When Pd2CuB (space group Pnma) is calculated with r2SCAN, the net spin moment is 0.00 μ_B/atom. We ran r2SCAN on Hf2TeO7 (space group P21/c) and found that its net spin moment is 0.00 μ_B/atom. We ran r2SCAN on CsPt4CdB2 (space group I-42m) and found that its net spin moment is 0.00 μ_B/atom. When Cs3Li2CuSeS2 (space group P21/m) is calculated with rev-vdW-DF2, the net spin moment is 0.00 μ_B/atom.